DFT results

Ba2MnZnO2SeS [P3m1] (spins alternating (0001) planes) was studied in GW (G0W0 from r2SCAN), where its calculated minimum direct band gap equals 1.943 eV.

ZnTiF6 [R-3] was studied in PBEsol, where its heat of formation equals -3.0 eV per atom.

CoSnAl2 [Cmcm] was studied in MACE-MPA-0 (machine-learned potential), where its Voigt–Reuss–Hill shear modulus equals 41.71 GPa, its isotropic Young's modulus in the Voigt–Reuss–Hill (VRH) scheme equals 110.8 GPa, its ν_H equals 0.328, its longitudinal wave velocity of the polycrystalline aggregate equals 5.225 km/s, its aggregate shear-wave velocity V_S equals 2.643 km/s and its elastic Debye temperature θ_D equals 349.3 K.

Sb3GaN4 [P3m1] was studied in r2SCAN, where its atomic volume equals 19 Å³/atom.